First-principles data

With DFT (r2SCAN), we obtain for In3Sr in Cmcm a volume-specific absorption cross-section σ_abs/V of a small sphere in H₂O (400–700 nm) of 12 μm²/μm³ and a volume-specific absorption cross-section σ_abs/V of a small sphere in H₂O (700–1350 nm) of 3.2 μm²/μm³.
With DFT (r2SCAN), we obtain for AuCa2Ga7 in P-4m2 a volume-specific absorption cross-section σ_abs/V of a small sphere in H₂O (400–700 nm) of 11 μm²/μm³ and a volume-specific absorption cross-section σ_abs/V of a small sphere in H₂O (700–1350 nm) of 5.1 μm²/μm³.
With DFT (r2SCAN), we obtain for CsCl-type HoMg a volume-specific absorption cross-section σ_abs/V of a small sphere in H₂O (400–700 nm) of 18 μm²/μm³ and a volume-specific absorption cross-section σ_abs/V of a small sphere in H₂O (700–1350 nm) of 6.0 μm²/μm³.
Calculations on AgMoPd6 in P4/mmm with DFT (r2SCAN) yield a volume-specific absorption cross-section σ_abs/V of a small sphere in H₂O (400–700 nm) of 9.2 μm²/μm³ and a volume-specific absorption cross-section σ_abs/V of a small sphere in H₂O (700–1350 nm) of 2.3 μm²/μm³.
With DFT (r2SCAN), we obtain for Pd8InGa2 in Immm a volume-specific absorption cross-section σ_abs/V of a small sphere in H₂O (400–700 nm) of 18 μm²/μm³ and a volume-specific absorption cross-section σ_abs/V of a small sphere in H₂O (700–1350 nm) of 4.9 μm²/μm³.
Calculations on AgAl2Au3 in C2/m with DFT (r2SCAN) yield a volume-specific absorption cross-section σ_abs/V of a small sphere in H₂O (400–700 nm) of 14 μm²/μm³ and a volume-specific absorption cross-section σ_abs/V of a small sphere in H₂O (700–1350 nm) of 3.6 μm²/μm³.
Calculations on Mo2Pd5Pt5 in C2/m with DFT (r2SCAN) yield a volume-specific absorption cross-section σ_abs/V of a small sphere in H₂O (400–700 nm) of 7.8 μm²/μm³ and a volume-specific absorption cross-section σ_abs/V of a small sphere in H₂O (700–1350 nm) of 2.3 μm²/μm³.
With DFT (r2SCAN), we obtain for Ta4Nb3Pt in P4/mmm a volume-specific absorption cross-section σ_abs/V of a small sphere in H₂O (400–700 nm) of 13 μm²/μm³ and a volume-specific absorption cross-section σ_abs/V of a small sphere in H₂O (700–1350 nm) of 3.8 μm²/μm³.
With DFT (r2SCAN), we obtain for Rh2Y3Zn9 in Immm a volume-specific absorption cross-section σ_abs/V of a small sphere in H₂O (400–700 nm) of 23 μm²/μm³ and a volume-specific absorption cross-section σ_abs/V of a small sphere in H₂O (700–1350 nm) of 4.0 μm²/μm³.
With DFT (r2SCAN), we obtain for Au5Ba2Zn5 in Amm2 a volume-specific absorption cross-section σ_abs/V of a small sphere in H₂O (400–700 nm) of 22 μm²/μm³ and a volume-specific absorption cross-section σ_abs/V of a small sphere in H₂O (700–1350 nm) of 4.6 μm²/μm³.
With DFT (r2SCAN), we obtain for Sb3ZnZr5 in P63/mcm a volume-specific absorption cross-section σ_abs/V of a small sphere in H₂O (400–700 nm) of 16 μm²/μm³ and a volume-specific absorption cross-section σ_abs/V of a small sphere in H₂O (700–1350 nm) of 5.0 μm²/μm³.
With DFT (r2SCAN), we obtain for AlRuSc in I4mm a volume-specific absorption cross-section σ_abs/V of a small sphere in H₂O (400–700 nm) of 11 μm²/μm³ and a volume-specific absorption cross-section σ_abs/V of a small sphere in H₂O (700–1350 nm) of 3.3 μm²/μm³.
Calculations on Cu3Y2Zn2 in C2/m with DFT (r2SCAN) yield a volume-specific absorption cross-section σ_abs/V of a small sphere in H₂O (400–700 nm) of 24 μm²/μm³ and a volume-specific absorption cross-section σ_abs/V of a small sphere in H₂O (700–1350 nm) of 4.8 μm²/μm³.
With DFT (r2SCAN), we obtain for Mg3Ga5 in Cmcm a volume-specific absorption cross-section σ_abs/V of a small sphere in H₂O (400–700 nm) of 6.5 μm²/μm³ and a volume-specific absorption cross-section σ_abs/V of a small sphere in H₂O (700–1350 nm) of 3.0 μm²/μm³.
With DFT (r2SCAN), we obtain for Ir3Si2Zr in C2/m a volume-specific absorption cross-section σ_abs/V of a small sphere in H₂O (400–700 nm) of 11 μm²/μm³ and a volume-specific absorption cross-section σ_abs/V of a small sphere in H₂O (700–1350 nm) of 4.6 μm²/μm³.
Calculations on Ti2NiGa in P4/mmm with DFT (r2SCAN) yield a volume-specific absorption cross-section σ_abs/V of a small sphere in H₂O (400–700 nm) of 12 μm²/μm³ and a volume-specific absorption cross-section σ_abs/V of a small sphere in H₂O (700–1350 nm) of 5.5 μm²/μm³.
Calculations on Ce2CuTc3 in C2/m with DFT (r2SCAN) yield a volume-specific absorption cross-section σ_abs/V of a small sphere in H₂O (400–700 nm) of 9.2 μm²/μm³ and a volume-specific absorption cross-section σ_abs/V of a small sphere in H₂O (700–1350 nm) of 2.7 μm²/μm³.
Calculations on La2Au2Sn in P4/mbm with DFT (r2SCAN) yield a volume-specific absorption cross-section σ_abs/V of a small sphere in H₂O (400–700 nm) of 20 μm²/μm³ and a volume-specific absorption cross-section σ_abs/V of a small sphere in H₂O (700–1350 nm) of 5.1 μm²/μm³.
Calculations on CGe2La2Ru2 in C2/m with DFT (r2SCAN) yield a volume-specific absorption cross-section σ_abs/V of a small sphere in H₂O (400–700 nm) of 13 μm²/μm³ and a volume-specific absorption cross-section σ_abs/V of a small sphere in H₂O (700–1350 nm) of 6.2 μm²/μm³.
Calculations on La4S3Se in Cmmm with r2SCAN+rVV10 yield a volume-specific absorption cross-section σ_abs/V of a small sphere in H₂O (400–700 nm) of 44 μm²/μm³ and a volume-specific absorption cross-section σ_abs/V of a small sphere in H₂O (700–1350 nm) of 11 μm²/μm³.
Calculations on Ca2MgOY in P4/mmm with DFT (r2SCAN) yield a volume-specific absorption cross-section σ_abs/V of a small sphere in H₂O (400–700 nm) of 26 μm²/μm³ and a volume-specific absorption cross-section σ_abs/V of a small sphere in H₂O (700–1350 nm) of 8.6 μm²/μm³.
With DFT (r2SCAN), we obtain for MgY3 in Immm a volume-specific absorption cross-section σ_abs/V of a small sphere in H₂O (400–700 nm) of 21 μm²/μm³ and a volume-specific absorption cross-section σ_abs/V of a small sphere in H₂O (700–1350 nm) of 7.1 μm²/μm³.
With DFT (r2SCAN), we obtain for Ag7Au5 in Pmm2 a volume-specific absorption cross-section σ_abs/V of a small sphere in H₂O (400–700 nm) of 43 μm²/μm³ and a volume-specific absorption cross-section σ_abs/V of a small sphere in H₂O (700–1350 nm) of 0.65 μm²/μm³.
With DFT (r2SCAN), we obtain for CuLaMg in Pmma a volume-specific absorption cross-section σ_abs/V of a small sphere in H₂O (400–700 nm) of 24 μm²/μm³ and a volume-specific absorption cross-section σ_abs/V of a small sphere in H₂O (700–1350 nm) of 5.1 μm²/μm³.
Calculations on Ni5SiSn in P4/mmm with DFT (r2SCAN) yield a volume-specific absorption cross-section σ_abs/V of a small sphere in H₂O (400–700 nm) of 22 μm²/μm³ and a volume-specific absorption cross-section σ_abs/V of a small sphere in H₂O (700–1350 nm) of 3.7 μm²/μm³.
With DFT (r2SCAN), we obtain for CaP2Rh4 in P42/mnm a volume-specific absorption cross-section σ_abs/V of a small sphere in H₂O (400–700 nm) of 16 μm²/μm³ and a volume-specific absorption cross-section σ_abs/V of a small sphere in H₂O (700–1350 nm) of 4.2 μm²/μm³.
Calculations on AgGa4Y2Zn3 in P-4m2 with DFT (r2SCAN) yield a volume-specific absorption cross-section σ_abs/V of a small sphere in H₂O (400–700 nm) of 14 μm²/μm³ and a volume-specific absorption cross-section σ_abs/V of a small sphere in H₂O (700–1350 nm) of 5.1 μm²/μm³.
With DFT (r2SCAN), we obtain for HfMnGe in I4/mmm a volume-specific absorption cross-section σ_abs/V of a small sphere in H₂O (400–700 nm) of 13 μm²/μm³ and a volume-specific absorption cross-section σ_abs/V of a small sphere in H₂O (700–1350 nm) of 6.3 μm²/μm³.
With DFT (r2SCAN), we obtain for TaCuGaAl in Pmmm a volume-specific absorption cross-section σ_abs/V of a small sphere in H₂O (400–700 nm) of 12 μm²/μm³ and a volume-specific absorption cross-section σ_abs/V of a small sphere in H₂O (700–1350 nm) of 7.5 μm²/μm³.
With DFT (r2SCAN), we obtain for FeIr4Ru4 in I4/mmm a volume-specific absorption cross-section σ_abs/V of a small sphere in H₂O (400–700 nm) of 6.5 μm²/μm³ and a volume-specific absorption cross-section σ_abs/V of a small sphere in H₂O (700–1350 nm) of 1.8 μm²/μm³.
With DFT (r2SCAN), we obtain for Mg2Pd3Si2 in R3m a volume-specific absorption cross-section σ_abs/V of a small sphere in H₂O (400–700 nm) of 33 μm²/μm³ and a volume-specific absorption cross-section σ_abs/V of a small sphere in H₂O (700–1350 nm) of 5.0 μm²/μm³.
With r2SCAN+rVV10, we obtain for SeTeTi in C2/m a volume-specific absorption cross-section σ_abs/V of a small sphere in H₂O (400–700 nm) of 15 μm²/μm³ and a volume-specific absorption cross-section σ_abs/V of a small sphere in H₂O (700–1350 nm) of 5.9 μm²/μm³.